Calculated properties

SiGe [P63mc]; HSE06@PBE; theoretical direct band gap: 1.381 eV
Bi2Al4O9 [Pbam], +2.25% shear strain between [001] and [010]; HSE06@PBE; theoretical direct band gap: 3.985 eV
LaOPZn [P4/nmm]; HSE06@PBE; theoretical direct band gap: 1.477 eV [measured: band gap = 1.5 eV (approximate)]
AsGa₂P [Cmm2], -1% uniaxial deformation along [100]; HSE06@PBE; theoretical direct band gap: 1.961 eV [measured: GaP0.5As0.5 (alloy, F-43m): smallest direct gap = 2.04 eV (polycrystal, 1e+17 carriers per cm³, 300 K, electroreflectance)]
Cd3PbS4 [Amm2]; HSE; theoretical direct band gap: 2.382 eV
Br₂CuLi [P-4m2], -1.5% (001) biaxial strain; r2SCAN+D3(BJ); theoretical direct band gap: 2.244 eV
O₄SiSn [Pc], +2% (001) biaxial strain; HSE06@PBE; theoretical direct band gap: 4.334 eV
Ag₂O₅Si₂ [P2]; HSE06@PBE; theoretical direct band gap: 3.179 eV
AlAs₃Ga₃P [Amm2], -0.8% uniaxial deformation along [010]; HSE06@PBE; theoretical direct band gap: 1.436 eV
Cd₂MgSeTe₂ [Cm]; RPBE; theoretical direct band gap: 1.044 eV
AsSbSe₂Te [R3m]; GW (G0W0@PBEsol) (remark: doubtful: the k-points may have missed a band edge, or a crossing of bands); theoretical direct band gap: 0.436 eV
CaO₄Se [Cmcm]; HSE06@PBE; theoretical direct band gap: 6.380 eV